At the r2SCAN+rVV10 level, initially bare Pt(111), after adsorbing 5.0 Br per nm² (0.80 nm² cell) (remark: from a provisional projection; r2SCAN+rVV10's magnetism here may be an artefact) shows a mean Br-Pt ICOHP (added Br bonded to 3 Pt, in an fcc hollow) of -1.45 eV and a mean Br-Pt bond order ICOBI (added Br bonded to 3 Pt, in an fcc hollow) of 0.23.